Calculated properties

Formula; Space group; System; Functional; Result
monoclinic Sr2Hf3O8; C2/m; at 4.5 GPa; r2SCAN; "longest center-to-vertex distance in the Hf coordination polyhedron 2.199 Å; ΔV/V_0 -3.550 %"
orthorhombic Hf3TiIr4; Imm2; -1.5% biaxial strain in the (100) plane; r2SCAN; "longest center-to-vertex distance in the Hf coordination polyhedron 3.471 Å; strain component in the direction normal to (100) 1.069 %"
orthorhombic strontium hafnate; Cmcm; +3% biaxial strain in the (010) plane; r2SCAN; "longest center-to-vertex distance in the Hf coordination polyhedron 2.134 Å; strain component in the direction normal to (010) -1.878 %"
cotunnite hafnium oxide; Pnma; -3% uniaxial strain along [010]; r2SCAN; "longest center-to-vertex distance in the Hf coordination polyhedron 2.501 Å; mean ε_trans 0.771 %"
monoclinic hafnium triselenide; P21/m; -0.5% biaxial strain in the (001) plane; r2SCAN+D3(BJ); "longest center-to-vertex distance in the Hf coordination polyhedron 2.862 Å; strain component in the direction normal to (001) 0.259 %"
monoclinic Nb5Hf; C2/m; -1% uniaxial strain along [100]; r2SCAN; longest center-to-vertex distance in the Hf coordination polyhedron 3.367 Å
C49 hafnium disilicide; -; at 4 GPa; r2SCAN; "longest center-to-vertex distance in the Hf coordination polyhedron 2.917 Å; ΔV/V_0 -2.855 %"
Hf3S4Te2; C2/m; -2% biaxial strain in the (100) plane; rVV10; "longest center-to-vertex distance in the Hf coordination polyhedron 2.882 Å; strain component in the direction normal to (100) 2.372 %"
beta-hafnium molybdate; -; -1% biaxial strain in the (001) plane; HSE06; "longest center-to-vertex distance in the Hf coordination polyhedron 2.276 Å; strain component in the direction normal to (001) 0.803 %"
monoclinic ScHfZr3; Cm; +1.6% biaxial strain in the (001) plane; r2SCAN; "longest center-to-vertex distance in the Hf coordination polyhedron 3.252 Å; strain component in the direction normal to (001) -1.604 %"